Calculations on the reaction O-H* + AlMe3 → O-AlMe2* + CH4 (first ligand exchange) on 4H-SiC(0001) with one OH group on each top-layer Si (in-plane supercell area of 0.98 nm²) with rev-vdW-DF2//r²SCAN+rVV10 (remark: r2SCAN+rVV10 missed its lab check on barriers; a lower path may exist; on the hexagonally stacked one of this polytype's two terraces) yield an activation barrier (from the adsorbed state) of 0.41 eV, a transition-state energy (relative to the separated reactants) of -0.26 eV, a reverse barrier (from the adsorbed products) of 2.15 eV and an overall barrier (largest rise from any state to a later one, desorption included) of 0.41 eV.
Calculations on the reaction C2H2* → 2 CH* on Al-terminated NiAl(100) with r²SCAN+rVV10//rev-vdW-DF2 (remark: not checked against measurements) yield a reaction energy (each species adsorbed separately) of -0.26 eV.
With HSE06 on r²SCAN geometries, we obtain for C on an interstitial site at the Shockley partial with a 30° angle between Burgers vector and dislocation line in C (space group Fd3̄m) (Burgers vector 1/6⟨112⟩, line along ⟨110⟩, glide plane (111), core structure: glide set, with its core atoms paired along the line, one defect per 10.1 Å of line) (remark: not checked against measurements) a most stable charge state (at the core, Fermi level at mid-gap) of 0.00 e, a most stable charge state (in the bulk, Fermi level at mid-gap) of 0.00 e, a transition level above the bulk valence band (+1/0, at the core) of 0.56 eV, a transition level above the bulk valence band (0/-1, at the core) of 3.76 eV, a transition level above the bulk valence band (-1/-2, at the core) of 4.53 eV and a transition level above the bulk valence band (+1/0, in the bulk) of 1.13 eV.
Calculations on a complex of a Si-on-Hf antisite defect and a Hf-site vacancy in zircon-type HfSiO₄ (charge 0, spin 1, about C1 symmetry, nucleus: O with 1 Si at 1.70 Å and 1 Hf at 2.37 Å, with the most spin) with r²SCAN on HSE06 geometries (remark: in a test radical the isotropic part was over 25% off the all-electron value) yield an isotropic ¹⁷O hyperfine coupling a of -43.3 MHz and an axial ¹⁷O hyperfine coupling b (A∥ = a + 2b) of -59.4 MHz.
Calculations on an Al atom (bonded to 5 O at 1.83 to 2.03 Å; 1.8 Å from the defect's centre; 1.7 Å into the amorphous Al2O3 from the interface) at an O vacancy (charge +2; 0.1 Å into the amorphous Al2O3 from the interface) in a stack of amorphous ZrO2 on amorphous Al2O3 with r²SCAN ΔSCF on HSE06 geometries (remark: atoms' shifts narrowly missed their lab check; one small model of the interface; includes a wider rearrangement of the stack; atoms move off their sites; the defect has rebonded away from its first site; the frozen core made Al's shifts 12% off in test molecules) yield a core-level Al 2p binding-energy shift (relative to the mean line inside the amorphous Al2O3 without the defect) of 0.74 eV.
With HSE06, we obtain for Te substituting for O in monoclinic ZrO₂ (space group P2₁/c) (charge -1, spin 1/2, on the O site with 3 Zr at a mean 2.09 Å, about C1 symmetry, nucleus: Zr with 7 O at 2.04 to 2.39 Å and 1 Te at 3.41 Å, 4.12 Å from the atom with the most spin) (remark: hardly checked against measurements for such a metal; the orbital term is left out, and may be large; the isotropic part lacks core polarization) an axial ⁹¹Zr hyperfine coupling b (A∥ = a + 2b) of 0.79 MHz.
With rev-vdW-DF2, we obtain for cyclo[C(CH3)(SiH2)CHCHCHCH] adsorbed on Si-terminated HfSi(210) (axes b < c < a) a net Bader charge on the adsorbate of -1.44 e, a work function change on adsorption (one adsorbate per 1.07 nm²) of -0.29 eV and a highest harmonic wavenumber of the adsorbate of 3093 cm-1.
With HSE06 on r²SCAN+rVV10 geometries, we obtain for SnSSe (Se/Sn/S, bottom to top) atop monolayer ZrS₂, AbC BaC stacking (stacking sequence read from the bottom up, capital letters denote anions, lattice-matched by strain) (remark: not checked against measurements) a calculated band gap of 1.40 eV.
Calculations on Y on Mg's site in Mg3CdTe4 (space group P-43m) (an ordered alloy) with HSE06 (remark: this method missed its lab check) yield a lowest stable charge of -1 e.
With r2SCAN, we obtain for the recoil ejection of OSiF2(OH) from the surface of α-cristobalite SiO2(101) with 4.9 F per nm², then modified (added HF: 3.7 per nm²) (kick along the outward normal to the group OSiF2(OH) as a whole, which has 1 O-Si bond to the surface and whose O lies 2.60 Å below the highest atom, 1.63 nm² cell at 0 K) (remark: not checked against measurements) a frozen-atom removal energy (to take neutral OSiF2(OH) far away with every atom frozen) of 6.92 eV.
With HSE06 on r²SCAN geometries, we obtain for an In atom (bonded to 5 O at 2.08 to 2.24 Å) in amorphous In-Ga-Zn oxide (In:Ga:Zn = 3:2:1) (defect-free, quenched sample 6) (remark: such values missed their lab check, which had only other elements; a learned potential made the glass) a quadrupole coupling C_Q of ¹¹⁵In of -115 MHz.
With harmonic transition-state theory on r²SCAN+rVV10//rev-vdW-DF2, we obtain for (CH₃)₂NNH₂* → N(CH₃)₂* + NH₂* on CO-precovered Ru(0001) (9.8 CO/nm²) (in-plane cell area 1.02 nm²) (remark: the same calculation in rev-vdW-DF2 missed its lab check on clean surfaces' barriers; the layer rearranges into a higher form than its reference, and a lower one may exist; any barrier to entering the layer is left out; may be too fast, as any rise to the separated fragments isn't counted) a log10 of the reaction probability per collision from the gas (300 °C, if the layer doesn't block it) of -0.6.
Calculations on the reaction Si2H6* → 2 SiH3* on Co/Si-terminated CoSi(100) precovered with 1.9 (Cp) per nm² (in-plane cell area 1.56 nm²) with optB88-vdW//rev-vdW-DF2 (remark: not checked against measurements; it may split as it lands) yield a reaction energy (each species adsorbed separately) of -0.24 eV.
With binary-encounter-Bethe (BEB) theory on G0W0 levels//ωB97X-D3(BJ), we obtain for gaseous CF3CH2OCF2CHF2 (name: 1,1,2,2-tetrafluoroethyl 2,2,2-trifluoroethyl ether) (remark: not checked against measurements) a total electron-impact ionization cross section at 15 eV of 0.184 Å², a total electron-impact ionization cross section at 20 eV of 1.97 Å², a total electron-impact ionization cross section at 30 eV of 6.94 Å², a total electron-impact ionization cross section at 50 eV of 12.7 Å², a total electron-impact ionization cross section at 70 eV of 15.2 Å² and a total electron-impact ionization cross section at 100 eV of 16.4 Å².
With r²SCAN ΔSCF, we obtain for a metal with a share of the trapped electrons at an O vacancy holding one H (charge -1; with two electrons trapped on metals) in low-density amorphous InGaZnO₄ (5.53 g/cm³) (remark: not checked against measurements; a learned potential made the glass; without the cell's charged background, about 0.2 eV higher per unit of positive charge; some sites may ionize in a larger cell; some sites aren't minima in HSE06; some sites include a lasting rearrangement of the glass; most sites are probably less stable than at charge +1) a core-level Zn 2p binding-energy shift (relative to its element's mean in the defect-free film, mean over 12 sites where that is Zn) of 0.04 eV, a core-level Zn 2p binding-energy shift (relative to its element's mean in the defect-free film, lowest of 12 sites where that is Zn) of -0.65 eV and a core-level Zn 2p binding-energy shift (relative to its element's mean in the defect-free film, highest of 12 sites where that is Zn) of 0.66 eV.
Calculations on Mg in an interstitial position in Si-I (charge +1, spin 1/2, about Td symmetry, nucleus: Si with 4 Si at 2.36 to 2.43 Å and 1 Mg at 2.78 Å, 2.78 Å from the atom with the most spin, mean of 6 alike) with HSE06 (remark: probably depends on the cell's size; sensitive to the k-mesh; rough, as it's sensitive to the k-mesh; the isotropic part lacks core polarization) yield a principal ²⁹Si hyperfine value (smallest in size) of -14.2 MHz, a principal ²⁹Si hyperfine value (middle in size) of -14.8 MHz and a principal ²⁹Si hyperfine value (largest in size) of -15.2 MHz.
With HSE06 on r²SCAN+rVV10 geometries, we obtain for In-doped layered hexagonal ZnO with charge-compensating cation vacancies (In on 8.33%, vacancies on 4.17% of cation sites), layers held flat (0 GPa, Zn₄₂In₄O₄₈ quasirandom supercell, single configuration) (remark: not checked against measurements) an energy relative to the wurtzite phase of 85.7 meV per formula unit.
Calculations on Pd substituting for Al in Ru₂Al₃ (space group I4/mmm) (lowest-energy inequivalent site, rich limits bounded by the elemental phases or spontaneous vacancy formation, competing compounds not considered) with r2SCAN (remark: not checked against measurements) yield a solution energy (Ru-rich, Pd from bulk Pd) of 0.55 eV and a solution energy (Al-rich, Pd from bulk Pd) of 1.82 eV.
Calculations on an ordered substitutional alloy with Pb occupying 1/16 of the Mo sites in Mo (space group Im3̄m) (charge-neutral Mo₁₅Pb cell with Pm-3m symmetry, uniaxial tensile loading along [100], all other stress components relaxed to zero) with r2SCAN yield a strain energy (at 1% tensile strain) of 1.5 meV/atom, a strain energy (at 2.5% tensile strain) of 9.2 meV/atom, a strain energy (at 5% tensile strain) of 34.8 meV/atom, a strain energy (at 7.5% tensile strain) of 73.0 meV/atom, a strain energy (at 10% tensile strain) of 120.1 meV/atom and a strain energy (at 12.5% tensile strain) of 171.1 meV/atom.
With r²SCAN+rVV10, we obtain for Sb_2 cluster on clean Si-Co-Si-trilayer-terminated CoSi₂(111) (lowest-lying isomer found, unreacted with the support) (remark: this method missed its lab check) a binding energy per atom against isolated adatoms (positive if bound) of -0.27 eV, an energy to detach one atom as an isolated adatom of -0.54 eV and a binding energy per atom against free atoms (positive if bound) of 3.74 eV.
With r2SCAN, we obtain for an O atom (bonded to 2 Ga at 1.79 to 1.83 Å) in amorphous Ga-Zn-O with Ga:Zn = 2:1 (defect-free, melt-quenched sample 3) (remark: such values missed their lab check; a learned potential made the glass) a quadrupole coupling C_Q of ¹⁷O of -5.60 MHz and a field-gradient asymmetry η of 0.61.
With RPBE at r²SCAN's lattice, we obtain for a complex of F substituting for O and H in an interstitial position in hexagonal GeO₂ (charge state 0, C1 symmetry) a bond length H-Ge (at the defect) of 1.493 Å and a bond length F-Ge (at the defect) of 1.763 Å.
Calculations on the reaction Mo((CH3)3CN)2(N(CH3)2)2* → Mo((CH3)3CN)(N(CH3)2)2* + (CH3)3CN* on Si-terminated tetragonal MoSi2(112) precovered with 2.4 N(CH3)2 per nm² (in-plane cell area 1.65 nm²) with RPBE//rev-vdW-DF2 (remark: the surface itself rearranges; the layer rearranges into a higher form than its reference, and a lower one may exist) yield an energy of the transition state relative to the gas-phase reactant of 4.57 eV.
Calculations on a complex of F substituting for O and H in an interstitial position in periclase (MgO) (charge 0, C3v symmetry, local vibrational mode: the highest of 2, 2-fold degenerate) with r2SCAN yield a harmonic wavenumber of 1629 cm-1, a harmonic wavenumber (from the fewer displacements used to compare functionals) of 1631 cm-1 and a harmonic wavenumber (D in place of the defect's H) of 1171 cm-1.